Computed values

compound	space group	system	functional	remark	result
Fe2Al2As2O9	Pbam	temperature: 300	Boltzmann equation in PBEsol	without scattering by spins	mean lattice thermal conductivity at 300 K by the Boltzmann equation in PBEsol 7.68 W/(m K); lattice thermal conductivity in its worst direction at 300 K by the Boltzmann equation in PBEsol 5.06 W/(m K); ratio of the best direction's lattice thermal conductivity to the worst's at 300 K by the Boltzmann equation in PBEsol 1.95
LiAgIn2Te4	I-4	temperature: 300	Boltzmann equation in PBEsol	-	mean lattice thermal conductivity at 300 K by the Boltzmann equation in PBEsol 2.23 W/(m K); lattice thermal conductivity in its worst direction at 300 K by the Boltzmann equation in PBEsol 2.16 W/(m K); ratio of the best direction's lattice thermal conductivity to the worst's at 300 K by the Boltzmann equation in PBEsol 1.05; mean width of the phonons, as a share of their frequency, at 300 K by the Boltzmann equation in PBEsol 2.44 %; share of the lattice thermal conductivity that is tunnelling between modes at 300 K by the Boltzmann equation in PBEsol 2.65 %
chalcopyrite beryllium silicon nitride	-	temperature: 300	Boltzmann equation in PBEsol	-	mean lattice thermal conductivity at 300 K by the Boltzmann equation in PBEsol 184.69 W/(m K); lattice thermal conductivity in its worst direction at 300 K by the Boltzmann equation in PBEsol 173.01 W/(m K); ratio of the best direction's lattice thermal conductivity to the worst's at 300 K by the Boltzmann equation in PBEsol 1.20; mean width of the phonons, as a share of their frequency, at 300 K by the Boltzmann equation in PBEsol 0.14 %; share of the lattice thermal conductivity that is tunnelling between modes at 300 K by the Boltzmann equation in PBEsol 0.33 %